Calculated properties

Calculations on PtAl6Ge2 in P-62m with HISS yield a density of states within about 0.2 eV of the Fermi energy of 0.216 states/eV per atom. With PBEsol, we obtain for BaGaSi in P-6m2 (on the lattice of BaCuSi) a density of states within about 0.2 eV of the Fermi energy of 0.523 states/eV per atom, an average band velocity magnitude at E_F of 4.348 10⁵ m/s, a Drude ħω_p (rms average over x, y and z) of 3.625 eV, an in-plane Drude plasma frequency of 4.123 eV, a free-carrier plasma energy in the c direction of 2.328 eV and an orientationally averaged ρλ figure of merit of 19.86 10⁻¹⁶ Ω m². With LDA, we obtain for MoSn2Se6 in C2/m a density of states within about 0.2 eV of the Fermi energy of 0.459 states/eV per atom, a maximum spin magnetic moment on a single atom of 0.000 μ_B and a spin polarization near the Fermi level of 21.01 %. Calculations on Zr3Pt2NiGa3 in P-62m with PBEsol yield a density of states within about 0.2 eV of the Fermi energy of 0.274 states/eV per atom, a G_H of 76.49 GPa, an isotropic Young's modulus in the Voigt–Reuss–Hill (VRH) scheme of 199.0 GPa, a c11 of 269.7 GPa, a c12 of 100.4 GPa and a c13 of 137.5 GPa. With WC, we obtain for Cd3STe2 in P-3m1 (on the lattice of Ca3STe2) a density of states within about 0.2 eV of the Fermi energy of 0.429 states/eV per atom. With LDA, we obtain for FePt3 in I4/mmm a density of states within about 0.2 eV of the Fermi energy of 1.232 states/eV per atom, an average band velocity magnitude at E_F of 2.635 10⁵ m/s, a spin polarization near the Fermi level of -10.24 % and a maximum spin magnetic moment on a single atom of 2.990 μ_B. In the lab, FePt3 (Cu3Au type, Pm-3m) shows an ordered moment of 3.3 μB (for Fe, 0 K, saturation moment). Calculations on B19 TiPt (+2% biaxial strain in the (001) plane, other dimensions held) with HSE06 yield a density of states within about 0.2 eV of the Fermi energy of 0.694 states/eV per atom, an average band velocity magnitude at E_F of 4.094 10⁵ m/s, an energy difference ΔE with respect to the unstrained lattice of 18.81 meV atom⁻¹ and a mean in-plane stress σ_∥ (positive = tensile) of 9.249 GPa. Calculations on Heusler ScPd2Sn (+2% uniaxial strain along [001]) with PBEsol yield a density of states within about 0.2 eV of the Fermi energy of 0.482 states/eV per atom, an average band velocity magnitude at E_F of 4.856 10⁵ m/s, a Drude ħω_p (rms average over x, y and z) of 4.356 eV, an in-plane Drude plasma frequency of 4.273 eV, a free-carrier plasma energy in the c direction of 4.516 eV and an orientationally averaged ρλ figure of merit of 14.08 10⁻¹⁶ Ω m². Calculations on Sn2Te3 in R-3m with r2SCAN+rVV10 yield a density of states within about 0.2 eV of the Fermi energy of 0.478 states/eV per atom. With HSE03, we obtain for Sr3InO in Pm-3m (-1% biaxial strain in the (001) plane) a density of states within about 0.2 eV of the Fermi energy of 0.735 states/eV per atom, an energy difference ΔE with respect to the unstrained lattice of 0.777 meV atom⁻¹ and a mean in-plane stress σ_∥ (positive = tensile) of -0.424 GPa. Calculations on Sn2Si3C4Ge in R3m (at 6 GPa) with LDA yield a density of states within about 0.2 eV of the Fermi energy of 0.119 states/eV per atom. Calculations on LiYSe2 in P4/mmm (on the lattice of LiYS2) with PBEsol yield a density of states within about 0.2 eV of the Fermi energy of 0.141 states/eV per atom. With MS2, we obtain for Y2PtO2 in I4/mmm (remark: doubtful) a density of states within about 0.2 eV of the Fermi energy of 0.011 states/eV per atom. Calculations on Ba2CuAu in P63/mmc (-1.5% uniaxial strain along [1-100]) with PBEsol yield a density of states within about 0.2 eV of the Fermi energy of 0.660 states/eV per atom, an energy difference ΔE with respect to the unstrained lattice of 1.007 meV atom⁻¹ and a longitudinal stress in uniaxial tension (+) or compression (−) of -0.575 GPa. Calculations on AuNi5Sn2 in I4/mmm with r²SCAN (remark: doubtful: the average over energy may be far from the value at the Fermi level itself, and can even change the other way) yield a density of states within about 0.2 eV of the Fermi energy of 0.504 states/eV per atom. Calculations on rock-salt TaC (-1.5% biaxial strain in the (110) plane, other dimensions held) with AM05 yield a density of states within about 0.2 eV of the Fermi energy of 0.294 states/eV per atom, an average band velocity magnitude at E_F of 9.897 10⁵ m/s, an energy difference ΔE with respect to the unstrained lattice of 13.33 meV atom⁻¹ and a mean in-plane stress σ_∥ (positive = tensile) of -13.64 GPa.